Calculated properties

crystal & space group & case & method & remark & result \\
\hline
the reaction Ru(Me-amd)(CO)2* → Ru(Me-amd)(CO)* + CO* on Ru(10-11) & - & Me-amd: N,N'-dimethylacetamidinate & RPBE//rev-vdW-DF2 & - & forward barrier E$_{a}$,fwd, referenced to the adsorbed reactant 0.19 eV \\
bcc W(110) under a thin melt-quenched SiO2 layer & - & layer of 40 atoms per nm², mean of 2 samples, 114 Å² surface cell & r2SCAN + Boltzmann transport & this method missed its lab check; a learned potential made the layer & diffuse scattering fraction 1 - p (0 for specular scattering) 0.637; direction-averaged (ρ − ρ$_{bulk}$)·d per surface of a thick film 9.27 μΩ cm nm; surface-scattering contribution to the resistivity–thickness product per surface, thick-film limit, current along [001] 11.88 μΩ cm nm; surface-scattering contribution to the resistivity–thickness product per surface, thick-film limit, current along [1$\bar{1}$0] 6.66 μΩ cm nm \\
slab model of the orthorhombic Pca21 ZrO$_{2}$ (101) surface (free-standing, 8 cation layers) & - & polarization along c, fluorine substituted for oxygen 2:1 on both surfaces, 3 O replaced per surface per 37 Å² cell & one-shot HSE06 on r2SCAN+rVV10 orbitals and geometries & this method missed its lab check; it may have no barrier to the lower form; only metastable; the k-mesh can miss a band edge & E$_{vac}$ − E$_{VBM}$(bulk) at the positive polar surface 9.59 eV; ionization energy from the bulk VBM at the negative polar surface 10.64 eV \\
Cr on W's site beside O on Se's site in free-standing monolayer 2H-WSe2 & - & - & r2SCAN+rVV10 & a lower bound, as the guest's own compounds aren't counted; not checked against measurements & energy of formation of the uncharged defect in tungsten-rich conditions, with chromium referred to body-centred cubic Cr and oxygen to gaseous O$_{2}$ -1.89 eV; energy of formation of the uncharged defect in selenium-rich conditions, with chromium referred to body-centred cubic Cr and oxygen to gaseous O$_{2}$ -2.70 eV \\
diamond(111), with one H on each top C atom & - & band of the antisymmetric Mo-O stretch of O bonded to Mo (one mode per cell) at the reacting site after the step C-H* + MoO2Cl2 → C-MoO2Cl* + HCl, 0.9 nm² cell & GGA-PBEsol & not checked against measurements; the product may have lower forms; rough, from few k-points & IR band intensity per simulation cell (sum over both field directions parallel to the surface) 280 km/mol \\
tetragonal P42/nmc ZrO$_{2}$ with La and Nb substituting 3.12% and 3.12% of the cations, respectively & - & fully relaxed, single Zr$_{30}$LaNbO$_{64}$ SQS & HSE06 on r2SCAN+rVV10 geometries & not checked against measurements & computed electronic band gap (counting any defect levels) 4.9 eV \\
the gas-phase reaction Fe(acac)2 → Fe(acac) + acac & - & acac: acetylacetonato & ωB97M-V//PBE0-D3(BJ) & not checked against measurements; spin-contaminated; a ground state's spin is unsure & bond dissociation enthalpy (BDE) at 298 K 471.3 kJ mol⁻¹; reaction Gibbs energy, Δ$_{r}$G, at T = 298 K and p = 1 bar 409 kJ mol⁻¹; reaction Gibbs energy, Δ$_{r}$G, at T = 500 K and p = 1 bar 365 kJ mol⁻¹; reaction Gibbs energy, Δ$_{r}$G, at T = 700 K and p = 1 bar 322 kJ mol⁻¹ \\
α-quartz SiO$_{2}$ & - & O vacancy ($\mathrm{V_{O}}$), spin state with total moment 1 μB for defect charge +1 and 0 μB for defect charge 0, metastable form of the defect at charge +1 & DD-r2SCAN & one charge is never the lowest (negative U); from an extrapolated curve; such barriers missed their lab check, and real ones can be far lower & hole capture barrier E$_{b}$ (classical, CCD, initial charge state q = 0) 0.34 eV \\
[Cd(C$_{6}$H$_{5}$N$_{3}$)(H$_{2}$O)$_{5}$]2+ in water & - & octahedral, singlet, ligand bound by 1 ring N, protonated at ring N; ligand, in any protonation state: benzotriazole & B3LYP-D4/C-PCM with no outer waters & - & O-H bond distance (most positive H) 0.971 angstrom; zero-point energy 599.0 kJ mol⁻¹; coordination number of cadmium 6 \\
MoOBr$_{4}$* → MoBr$_{4}$* + O* on Mo(111) & - & - & rev-vdW-DF2 & this method missed its lab check; only an estimate, as no saddle converged; a reactant or product has no intact minimum & transition-state energy relative to the gas-phase reactant -7.13 eV \\
4H-SiC & P6$_{3}$mc & pair made of an interstitial H atom and Cl at the C position ($\mathrm{H_{i}}$–$\mathrm{Cl_{C}}$), 4H polytype, charge -1, C1 but nearly Cs symmetry, local vibrational mode: the 3rd highest of 3 & r2SCAN meta-GGA & - & harmonic vibrational wavenumber 1413 cm^-1; harmonic frequency with the defect's H replaced by D 1047 cm^-1 \\
magnesium–tungsten neutral-atom pair in isolation & - & head-on impact, CM-frame energies, lowest electronic state obtained & scalar-relativistic CCSD(T) & not checked against measurements; lacks spin-orbit coupling, which matters here & closest-approach distance at 1 eV 2.127 angstrom; closest-approach distance at 3 eV 1.937 angstrom; closest-approach distance at 10 eV 1.627 angstrom; closest-approach distance at 30 eV 1.313 angstrom; closest-approach distance at 100 eV 1.020 angstrom \\
Ge (Fd-3m) doped with 1.85 at.% substitutional Al (8.1×10²⁰ cm⁻³) & - & neutral dopants arranged periodically, fixed undoped r2SCAN cell, without spin-orbit interaction, E$_{c}$ evaluated at L & TASK on r2SCAN geometries & not checked against measurements & energy of the VBM above the Fermi level for the undoped host at the same hole concentration, assuming rigid bands 0.401 eV; N(E$_{F}$) of the undoped host with rigid bands at the same hole concentration 3.4e+21 per eV per cm³ \\
zinc–rhenium neutral-atom pair in isolation & - & most stable electronic state found, E = 0 for the dissociated atoms & scalar-relativistic Hartree-Fock & not checked against measurements; lacks spin-orbit coupling, which matters here & pair potential V(r) at r = 1.6 Å 15.55 eV; pair potential V(r) at r = 1.8 Å 7.733 eV; pair potential V(r) at r = 2 Å 4.038 eV; pair potential V(r) at r = 2.2 Å 2.259 eV; pair potential V(r) at r = 2.4 Å 1.347 eV; pair potential V(r) at r = 2.6 Å 0.853 eV \\
amorphous In-Ga-Zn oxide (In:Ga:Zn = 1:3:6) & - & O atom (bonded to 1 In and 3 Zn; 3.36 Å from the defect) at an O vacancy holding one H (charge +1; as H on metal; the missing O was bonded to 2 In, 1 Ga and 1 Zn; nearest metals In at 1.8 Å, Zn at 2.2 Å, Ga at 2.2 Å, In at 2.5 Å and Zn at 3.4 Å) & r2SCAN meta-GGA & such values missed their lab check; a learned potential made the glass; includes a lasting rearrangement of the glass & electric quadrupole coupling constant C_Q of the O-17 nucleus -1.92 MHz; quadrupolar asymmetry parameter η$_{Q}$ 0.82 \\
Sc-doped wurtzite GaN with Sc on 16.7% of cation sites & - & (0001) film, biaxial strain ε = 0%, one quasi-random cation arrangement in a Ga$_{40}$Sc$_{8}$N$_{48}$ cell & GGA-PBEsol & the same calculation in r2SCAN+rVV10 missed its lab check & ε$_{∞}$,⊥ 6.05; ε$_{∞}$ parallel to c 6.25 \\